Simulation summary

- amorphous SiO$_{2}$ with 4.1 OH/nm², reaction SiMe3(NHSiMe3) → hmds* + H* (by N-H scission, opening one of the surface's Si-O bonds; SiMe3(NHSiMe3) = hexamethyldisilazane), 1.45 nm² supercell, gas pressure 10 Pa: transition-state theory on r²SCAN+rVV10 (remark: this method missed its lab check on sticking probabilities; one patch of a glass that a learned potential made; the adsorbed and transition states count from slightly different forms of the surface; the slab has a lower form; with estimated vibrations) log₁₀ of the Arrhenius prefactor for the surface reaction starting from the adsorbed state, in s⁻¹, at 250 °C 11.4, log10 of the first-order rate constant for reaction of the adsorbed species, in s⁻¹, at 250 °C -1.2